DFT results

r2SCAN shifted to the HSE06 gap run on B1 La1 O5 Te1 (Pbca, no. 61) finished: direct optical absorption onset E_onset at 1 μm⁻¹ = 5.42 eV, calculated energy difference ΔE (absorption onset minus band gap) = 0.06 eV, direct optical absorption onset E_onset at 10 μm⁻¹ = 5.80 eV, absorption coefficient at 589 nm from direct transitions = 0.00 per μm, theoretical maximum power conversion efficiency of a 0.5 μm thick solar cell from direct absorption = 0.0 %